Crystal; Symmetry; System; Theory; Remark; Result
diamond cubic Si; Fd-3m; Al on Si's site next to Ga on Si's site, net spin 1 μB at charge -1 and 0 μB at charge -2; DFT (r2SCAN); "the pair isn't bound at some charges; from an extrapolated curve; such barriers missed their lab check, and real ones can be far lower"; classical activation energy for hole capture at charge -2, from the CC diagram 0.78 eV
β-Si₃N₄; -; defect pair of O at the N position and B at the Si position, N site, CN = 3 (Si), d_avg = 1.73 Å, M = 0 μB (q = 0), 1 μB (q = -1); DD-r2SCAN; "one charge is never the lowest (negative U); such barriers missed their lab check, and real ones can be far lower"; "classical electron capture barrier at charge 0 from the configuration coordinate diagram 0.01 eV; Marcus electron-capture barrier, q = 0 0.04 eV"
beta-Ga2O3; C2/m; Zr on Ga's site next to a vacancy of O, on the Ga site with 6 O neighbours at a mean 2.00 Å and the O site with 4 Ga neighbours at a mean 2.01 Å, net spin 1 μB at charge +2 and 0 μB at charge +1, in a metastable form at charge +2 and +1; HISS; "one charge is never the lowest (negative U); the pair isn't bound at some charges; the host also self-traps holes; such barriers missed their lab check, and real ones can be far lower"; "classical activation energy for hole capture at charge +1, from the CC diagram 0.64 eV; activation barrier for capture of a hole at charge +1, Marcus model 0.52 eV"
hexagonal BN; -; vacant B site, M_tot = 1 μ_B at q = -2, M_tot = 0 μ_B at q = -3, metastable state at q = -3; HISS; "an unsure charge correction; such barriers missed their lab check, and real ones can be far lower"; "classical electron capture barrier at charge -2 from the configuration coordinate diagram 0.07 eV; Marcus electron-capture barrier, q = -2 0.04 eV"
corundum (Al₂O₃); -; interstitial W atom, total magnetization (μB): 2 for q = +2, 1 for q = +1; DFT (r2SCAN); "from an extrapolated curve; such barriers missed their lab check, and real ones can be far lower"; classical electron capture barrier at charge +2 from the configuration coordinate diagram 0.43 eV
monoclinic HfO₂; -; defect pair of a vacant O site and Y at the Hf position, O site, CN = 3 (Hf), d_avg = 2.08 Å, M = 0 μB (q = +1), 1 μB (q = 0), metastable at q = 0; HISS; "the host also self-traps holes; such barriers missed their lab check, and real ones can be far lower"; "classical activation energy for hole capture at charge 0, from the CC diagram 2.34 eV; activation barrier for capture of a hole at charge 0, Marcus model 1.77 eV"
baddeleyite (ZrO₂); -; Sb at the Zr position, total magnetization (μB): 0 for q = +1, 1 for q = 0; hybrid DFT (HSE06); "one charge is never the lowest (negative U); the host also self-traps holes; such barriers missed their lab check, and real ones can be far lower"; "classical activation energy for hole capture at charge 0, from the CC diagram 1.17 eV; activation barrier for capture of a hole at charge 0, Marcus model 0.77 eV"
AlN (aluminum nitride); -; defect pair of an interstitial H atom and Mg at the Al position, total magnetization (μB): 1 for q = -1, 0 for q = -2; HISS; "one charge is never the lowest (negative U); the pair isn't bound at some charges; from an extrapolated curve; such barriers missed their lab check, and real ones can be far lower"; classical activation energy for hole capture at charge -2, from the CC diagram 1.29 eV
GaN (gallium nitride); -; defect pair of an interstitial H atom and an interstitial F atom, M_tot = 1 μ_B at q = +1, M_tot = 0 μ_B at q = 0, metastable state at q = 0; HISS; "the same atoms are lower as another defect; the carrier changes its orbital on the way; such barriers missed their lab check, and real ones can be far lower"; classical electron capture barrier at charge +1 from the configuration coordinate diagram 0.86 eV
InGaZnO4; P2/m; Li on Zn's site next to a vacancy of In, with its cations ordered, on the In site with 6 O neighbours at a mean 2.19 Å, net spin 1 μB at charge -1 and 2 μB at charge -2, in a metastable form at charge -1; DD-r2SCAN; "may be a broken-symmetry spin state; one charge is never the lowest (negative U); the carrier's state changes on the way, so the curve is extrapolated; the carrier changes its orbital on the way; from an extrapolated curve; such barriers missed their lab check, and real ones can be far lower"; classical electron capture barrier at charge -1 from the configuration coordinate diagram 0.24 eV
4H-SiC; -; defect pair of Mg at the Si position and Be at the Si position, hexagonal–hexagonal Si site pair, spin magnetic moment 2 μB at charge 0 and 1 μB at charge -1, in a higher-lying local minimum at charge -1; HISS; "the spin is unsure; such barriers missed their lab check, and real ones can be far lower"; "classical activation energy for hole capture at charge -1, from the CC diagram 0.25 eV; activation barrier for capture of a hole at charge -1, Marcus model 0.15 eV"
MgO (magnesium oxide); -; C at the O position, total magnetization (μB): 3 for q = +1, 2 for q = 0; DD-r2SCAN; "the carrier changes its orbital on the way; such barriers missed their lab check, and real ones can be far lower"; "classical activation energy for hole capture at charge 0, from the CC diagram 1.24 eV; activation barrier for capture of a hole at charge 0, Marcus model 1.07 eV"
bixbyite In₂O₃; Ia-3; Mg at the In position, In site, CN = 6 (O), d_avg = 2.19 Å, M = 1 μB (q = 0), 0 μB (q = -1), metastable at q = -1; HISS; "the same atoms are lower as another defect; the carrier changes its orbital on the way; the host also self-traps holes; from an extrapolated curve; such barriers missed their lab check, and real ones can be far lower"; classical activation energy for hole capture at charge -1, from the CC diagram 0.00 eV
HfZrO₄ (hafnium zirconium oxide); Pc; oxygen divacancy, two O sites: 2 Hf + 2 Zr at d̄ = 2.19 Å, and 2 Hf + 2 Zr at d̄ = 2.19 Å, M = 0 μB (q = 0), 1 μB (q = -1), metastable at q = 0; HISS; "one charge is never the lowest (negative U); from an extrapolated curve; such barriers missed their lab check, and real ones can be far lower"; classical electron capture barrier at charge 0 from the configuration coordinate diagram 0.00 eV
α-quartz GeO₂; -; B at the Ge position, M_tot = 2 μ_B at q = +1, M_tot = 1 μ_B at q = 0, metastable state at q = 0; DFT (r2SCAN); "the same atoms are lower as another defect; from an extrapolated curve; such barriers missed their lab check, and real ones can be far lower"; "classical activation energy for hole capture at charge 0, from the CC diagram 0.20 eV; activation barrier for capture of a hole at charge 0, Marcus model 0.20 eV"
GaAs (gallium arsenide); -; Rh at the Ga position, total magnetization (μB): 1 for q = +1, 2 for q = 0; HISS; "the spin is unsure; from an extrapolated curve; such barriers missed their lab check, and real ones can be far lower"; "classical electron capture barrier at charge +1 from the configuration coordinate diagram 1.83 eV; classical activation energy for hole capture at charge 0, from the CC diagram 0.07 eV"
alpha-quartz SiO₂; P3₂21; defect pair of P at the Si position and P at the Si position, M_tot = 1 μ_B at q = -1, M_tot = 0 μ_B at q = -2, metastable state at q = -2; DD-r2SCAN; "one charge is never the lowest (negative U); it has rearranged away from the named sites; one vibration describes it poorly; such barriers missed their lab check, and real ones can be far lower"; "classical electron capture barrier at charge -1 from the configuration coordinate diagram 0.06 eV; Marcus electron-capture barrier, q = -1 0.02 eV"
zinc-blende GaSb; F-43m; O on Sb's site, net spin 0 μB at charge +1 and 1 μB at charge 0; DFT (r2SCAN); "one charge is never the lowest (negative U); such barriers missed their lab check, and real ones can be far lower"; "classical electron capture barrier at charge +1 from the configuration coordinate diagram 0.00 eV; Marcus electron-capture barrier, q = +1 0.01 eV; classical activation energy for hole capture at charge 0, from the CC diagram 0.00 eV; activation barrier for capture of a hole at charge 0, Marcus model 0.00 eV"
rutile TiO₂; P4₂/mnm; Os at the Ti position, total magnetization (μB): 2 for q = 0, 1 for q = -1; HISS; "depends on the cell's size; the host also self-traps holes; such barriers missed their lab check, and real ones can be far lower"; "classical activation energy for hole capture at charge -1, from the CC diagram 2.10 eV; activation barrier for capture of a hole at charge -1, Marcus model 2.25 eV"
tetragonal ZrSiO₄; I4₁/amd; vacant Zr site, total magnetization (μB): 2 for q = +2, 1 for q = +1; DD-r2SCAN; "a real capture probably passes through an excited state; from an extrapolated curve; such barriers missed their lab check, and real ones can be far lower"; classical activation energy for hole capture at charge +1, from the CC diagram 0.01 eV
InP (indium phosphide); -; Cr at the In position, total magnetization (μB): 3 for q = 0, 4 for q = -1; DFT (r2SCAN); "from an extrapolated curve; such barriers missed their lab check, and real ones can be far lower"; "classical electron capture barrier at charge 0 from the configuration coordinate diagram 0.00 eV; classical activation energy for hole capture at charge -1, from the CC diagram 0.77 eV"
cubic Y2O3; Ia-3; Bi on Y's site, on the Y site with 6 O neighbours at a mean 2.28 Å, net spin 1 μB at charge +1 and 0 μB at charge 0; hybrid DFT (HSE06); "one charge is never the lowest (negative U); the host also self-traps holes; such barriers missed their lab check, and real ones can be far lower"; "classical activation energy for hole capture at charge 0, from the CC diagram 0.14 eV; activation barrier for capture of a hole at charge 0, Marcus model 0.09 eV"
sinoite (Si₂N₂O); -; P at the Si position, total magnetization (μB): 0 for q = +1, 1 for q = 0; HISS; "one charge is never the lowest (negative U); the carrier changes its orbital on the way; such barriers missed their lab check, and real ones can be far lower"; classical activation energy for hole capture at charge 0, from the CC diagram 1.33 eV
Ge; -; defect pair of Sn at a substitutional site and N at a substitutional site, total magnetization (μB): 1 for q = 0, 0 for q = -1; HISS; "one vibration describes it poorly; from an extrapolated curve; such barriers missed their lab check, and real ones can be far lower"; classical activation energy for hole capture at charge -1, from the CC diagram 0.03 eV